DFT results

[MACE-MPA-0 (machine-learned potential)] potassium strontium zinc sulfide (K2SrZn2S4) (C2/m, no. 12), Se_S center (3-fold site), substituted fraction x = 1/24: substitution energy = 0.09 eV
[r2SCAN] intermetallic ZrAg2 (I4/mmm, no. 139), Ta_Zr center, substituted fraction x = 1/9: substitution energy = 1.76 eV
[PBEsol] intermetallic MgW4Ir5 (P4/mmm, no. 123), Mn_W center (site 1 of 2), substituted fraction x = 1/16: substitution energy = 0.25 eV
[N12] ScCo2ZnGe2 (P-3m1), Mg substituting for Zn, 1 in 6 (remark: doubtful: it includes the strain energy of another functional's geometry): substitution energy = 0.05 eV